Calculated properties

## Bi2O3 (P-421c)
r²SCANh results
magnetization M: 0.0 Bohr magnetons per atom

## W₃₁N₄₈ (#38)
DFT (r2SCAN) results
remark: the magnetic order is undecided
magnetization M: 0.0 Bohr magnetons per atom

## NbS3 (P21/m), (10-2) surface
r²SCAN+rVV10 results
specific surface energy: 0.4 J m-2

## LiBTeO₅ (#15)
DFT (r2SCAN) results
density: 4.82 g/cm^3
energy above the lowest-energy combination of other phases: 4 meV atom⁻¹
atomisation energy per atom: 4.80 eV/atom

## SnSb₂Te₄ (#166)
r²SCAN+rVV10 results
magnetization M: 0.0 Bohr magnetons per atom

## HfAs2 (Pnma)
DFT (r2SCAN) results
density: 9.66 g/cm^3
energy above the lowest-energy combination of other phases: -29 meV atom⁻¹
atomisation energy per atom: 4.88 eV/atom
DOS(EF): 0.09 per eV per atom

## ordered Ge₀.₅Si₀.₅O₂ (#5)
DFT (r2SCAN) results
modulus of rigidity (G): 30 GPa
Young's modulus: 67 GPa

## Ni₆ScSi₄ (#187)
DFT (r2SCAN) results
V/N: 12 Å³ per atom

## Ga₂CuAsS₂ (#119)
DFT (r2SCAN) results
enthalpy of formation: -0.6 eV/atom

## Ti₈O₁₃ (#148)
r²SCAN+U results
V/N: 12 Å³ per atom

## Pd₂₇Rh₃Y₁₀ (#87)
DFT (r2SCAN) results
bulk elastic modulus: 140 GPa

## Ca15Al4Sb6Te12 (C2/m)
r²SCAN+rVV10 results
V/N: 31 Å³ per atom

## Ti₂HfO₆ (#2)
r²SCAN+rVV10 results
enthalpy of formation: -3.5 eV/atom

## TlLu7Ge4O20 (Pc), (110) surface
DFT (r2SCAN) results
specific surface energy: 1.1 J m-2

## In₁₀Cd₄CuAg₅Li₄S₂₄ (#1)
r²SCAN+rVV10 results
bulk elastic modulus: 54 GPa

## W₄Mg₃Se₈Br₆ (#149)
r²SCAN+rVV10 results
V/N: 24 Å³ per atom

## InNbRu₂ (#225)
DFT (r2SCAN) results
modulus of rigidity (G): 111 GPa
Young's modulus: 288 GPa

## Ti₃NaO₂N₂ (#166)
DFT (r2SCAN) results
density: 4.71 g/cm^3
energy above the lowest-energy combination of other phases: 13 meV atom⁻¹
atomisation energy per atom: 6.14 eV/atom
DOS(EF): 0.38 per eV per atom

## OsSeS (#31)
DFT (r2SCAN) results
magnetization M: 0.0 Bohr magnetons per atom

## SnSr₂Se₄ (#40)
r²SCAN+rVV10 results
enthalpy of formation: -1.5 eV/atom

## Cs2AgYCl6 (Fm-3m)
r²SCAN+rVV10 results
density: 3.74 g/cm^3
energy above the lowest-energy combination of other phases: -17 meV atom⁻¹
atomisation energy per atom: 3.93 eV/atom

## (1 0 0) Nb₂TaO₆ surface (#14)
DFT (r2SCAN) results
specific surface energy: 1.4 J m-2

## ZrTiB4 (P6/mmm)
DFT (r2SCAN) results
V/N: 9 Å³ per atom

## TlSnSbO6 (P312)
evGW0 from r²SCAN results
evGW0 direct band gap: 2.33 eV